Calculated properties

Formula, Functional, Remark, Result
the gas-phase reaction Si(NMe2)3(OAc) → Si(NMe2)3 + OAc, r2SCAN-D4//PBE0-D3(BJ), not checked against measurements, bond-breaking enthalpy at 298 K 469.7 kJ/mol
gas-phase reaction GeCl3(NHEt) → GeCl3 + NHEt, ωB97M(2)//PBE0-D3(BJ), not checked against measurements, bond-breaking enthalpy at 298 K 338.1 kJ/mol
the gas-phase reaction Mo(CO)5 → Mo(CO)4 + CO, PBE0-D3(BJ), this method missed its lab check, "bond-breaking enthalpy at 298 K 164.5 kJ/mol; entropy of reaction, ΔS_rxn (T = 298 K, P = 1 bar) 156 J/(mol K)"
gas-phase reaction Hf(MeCp)Et3 → Hf(MeCp)Et2 + Et, PBE0-D3(BJ), not checked against measurements, "bond-breaking enthalpy at 298 K 291.4 kJ/mol; entropy of reaction, ΔS_rxn (T = 298 K, P = 1 bar) 187 J/(mol K)"
gas-phase reaction SeMe(SiMe3) → SeMe + SiMe3, ωB97M(2)//PBE0-D3(BJ), -, bond-breaking enthalpy at 298 K 336.7 kJ/mol
gas-phase reaction GeMe2(OMe)2 → GeMe(OMe)2 + Me, CCSD(T)//PBE0-D3(BJ), -, bond-breaking enthalpy at 298 K 344.8 kJ/mol
gas-phase reaction GeCpMe3 → GeMe3 + Cp, r2SCAN-D4//PBE0-D3(BJ), not checked against measurements, bond-breaking enthalpy at 298 K 252.7 kJ/mol
gas-phase reaction AlI2 → AlI + I, PBE0-D3(BJ), not checked against measurements, "bond-breaking enthalpy at 298 K 176.3 kJ/mol; entropy of reaction, ΔS_rxn (T = 298 K, P = 1 bar) 102 J/(mol K)"
gas-phase reaction TaMeF4 → TaF4 + Me, CCSD(T)//PBE0-D3(BJ), -, bond-breaking enthalpy at 298 K 290.1 kJ/mol
gas-phase reaction SnHMe3 → SnMe3 + H, PBE0-D3(BJ), -, "bond-breaking enthalpy at 298 K 308.3 kJ/mol; entropy of reaction, ΔS_rxn (T = 298 K, P = 1 bar) 118 J/(mol K)"
gas-phase reaction NbEtF4 → NbF4 + Et, ωB97M-V//PBE0-D3(BJ), not checked against measurements, "bond-breaking enthalpy at 298 K 212.9 kJ/mol; reaction Gibbs energy, ΔrG, at T = 298 K and p = 1 bar 158 kJ/mol; reaction Gibbs energy, ΔrG, at T = 500 K and p = 1 bar 119 kJ/mol; reaction Gibbs energy, ΔrG, at T = 700 K and p = 1 bar 81 kJ/mol"
gas-phase reaction Ni(CO)3(PF3) → Ni(CO)3 + PF3, CCSD(T)//PBE0-D3(BJ), the program warned about an electronic state, bond-breaking enthalpy at 298 K 126.8 kJ/mol